We ran optB88-vdW//rev-vdW-DF2 on splitting of CHCHCH* into co-products C$_2$H$_2$* and CH* on the (111) face of copper (remark: not checked against measurements) and found that its reaction energy E$_{rxn}$, non-interacting separate adsorbates is 1.01 eV.
When gaseous CrBr3 (name: chromium tribromide) is calculated with CCSD(T)//ωB97X-D3(BJ) (remark: not checked against measurements; a large triples correction; a ground state's spin is unsure), the adiabatic ionization energy is 9.60 eV.
We ran harmonic transition-state theory on r2SCAN+rVV10//rev-vdW-DF2 on detachment of the CH$_2$CHCHCHCHCH ring from Ru(cyclo[CH$_2$CHCHCHCHCH])(CO)$_3$* on Ru(10$\bar{1}$1), with the ring and Ru(CO)$_3$ both remaining adsorbed (remark: the same calculation in rev-vdW-DF2 missed its lab check on barriers; a ligand is bound by another atom than usual; the barrier may be too low, as DFT didn't follow the whole path) and found that its common logarithm of the rate constant of the back reaction in s⁻¹ per site, at 300 °C and unit coverages is 5.7.
When randomly placed Au vacancies in AuAl (P21/m) (6.0 per 100 lattice sites, or 12% of the Au sites) is calculated with LDA on PBEsol geometries (remark: the perfect host distorts too; a cell changed shape, which a film might not allow), the density of states at the Fermi level is 0.25 states/(eV atom).
When a Pd substitutional (Pd$_{\mathrm{Si}}$) in Si (charge -1, spin 1/2, about C1 symmetry, nucleus: Si with 4 Si at 2.35 to 2.38 Å, 3.67 Å from the atom with the most spin, mean of 2 alike) is calculated with PBEsol on HSE06 geometries (remark: not the lowest state that a search found; the ground state is unsure), the spin density integrated over the atom's Voronoi cell is 0.018 electrons.
When the reaction Al(dmap)Cl* → Al(dmap)* + Cl* on Al-terminated θ-CuAl2(001) (dmap: 1-dimethylamino-2-propoxide) is calculated with r2SCAN+rVV10//rev-vdW-DF2 (remark: the same calculation in rev-vdW-DF2 missed its lab check; the surface itself rearranges; an earlier saddle may be higher), the E$_{TS}$ − E$_{IS}$, with the adsorbed reactant as initial state is 0.58 eV.
When interstitial H in a stack of monoclinic HfO2(001) between Ti3AlC(001) electrodes (4.1 Å inside the electrode from interface 1, 7.5×10¹³ per cm²) is calculated with hybrid DFT (HSE06) (remark: one site in one model; run without spin; only its sign was checked against measurements), the shift in electron barrier height (positive if the EWF increases) is -0.01 eV.
We ran LAK on r2SCAN geometries on an In atom (bonded to 4 O; 3.15 Å from the defect) at interstitial H (charge -1; as H on metal; nearest metals In at 1.8 Å, In at 1.8 Å, Ga at 2.7 Å, Ga at 3.1 Å and In at 3.2 Å) in amorphous InGaZnO$_4$ (remark: such values missed their lab check, which had only other elements; a learned potential made the glass; usually not the lowest form at this charge) and found that its ¹¹⁵In quadrupolar coupling constant C_Q is -163 MHz.